* Ac5OsS4 (actinium osmium sulfide) [I4/m, tetragonal]: r²SCAN formation energy -1.81 eV/atom
* MgTa2B6 (magnesium tantalum boride) [R-3m, rhombohedral], (11-23) facet, slab: large: r²SCAN adsorption energy of H by r2SCAN -1.08 eV, adsorption energy of N by r2SCAN -1.60 eV, adsorption energy of H less that of N by r2SCAN 0.52 eV
* DyAlO3 (dysprosium aluminum oxide) [Pnma, orthorhombic]: r2SCAN+rVV10 (remark: 4f moments left out) magnetic moment 0.00 μB/atom
* CrGeRbS2Se2 [R3, rhombohedral]: HSE06 calculated least direct gap 1.95 eV, calculated band gap with spin-orbit coupling 1.55 eV
* intermetallic HfAuGa [P63mc, hexagonal]: r²SCAN magnetic moment 0.00 μB/atom
* NbMnSi (niobium manganese silicide) [P-62m, hexagonal]: HSE06 formation energy -0.51 eV/atom
* SbSiTa [P4/nmm, tetragonal]: r²SCAN shear modulus 104 GPa, Young's modulus 252 GPa
* In2N7P3 [Cmc21, orthorhombic]: r²SCAN calculated band gap 0.47 eV